Compound	Space group	Method	Result
CsPbCl2F	P4/mmm	r²SCAN	density 4.50 g/cm³; energy above competing phases 47 meV/atom
Na2InO2F	P-3m1	r²SCAN	density 4.77 g/cm³; energy above competing phases 0 meV/atom; cohesive energy 4.09 eV/atom
RbAu5	P6/mmm	r²SCAN	density 13.49 g/cm³; energy above competing phases -43 meV/atom; cohesive energy 3.19 eV/atom; states at Fermi level 0.22 per eV per atom
K2Rh3S6	P-31m	r²SCAN	density 4.03 g/cm³; cohesive energy 4.08 eV/atom; states at Fermi level 0.81 per eV per atom
Pb2(BO3)I	P321	r²SCAN	density 6.24 g/cm³; energy above competing phases -33 meV/atom; cohesive energy 4.80 eV/atom
chalcopyrite CuBSe2	I-42d	r²SCAN	density 5.71 g/cm³; cohesive energy 3.97 eV/atom
NaBiPo2	R-3m	r²SCAN	density 7.61 g/cm³; energy above competing phases -20 meV/atom; cohesive energy 2.41 eV/atom
molybdenum dihydride (MoH2)	P6_3mc	r²SCAN	density 7.83 g/cm³; cohesive energy 3.37 eV/atom; states at Fermi level 0.271 per eV per atom
Cs3In4Ga5	I-4m2	r²SCAN	density 5.57 g/cm³; energy above competing phases 16 meV/atom; cohesive energy 2.39 eV/atom
Li4Zn3Ge	P-4m2	r²SCAN	density 4.37 g/cm³; energy above competing phases 5 meV/atom; cohesive energy 2.12 eV/atom; states at Fermi level 0.20 per eV per atom
CsInBr3	P2_1/c	r2SCAN+rVV10	density 4.00 g/cm³; energy above competing phases 43 meV/atom; cohesive energy 2.97 eV/atom
double perovskite Sr2LuNbO6	-	r²SCAN	density 6.50 g/cm³; energy above competing phases -47 meV/atom; cohesive energy 6.54 eV/atom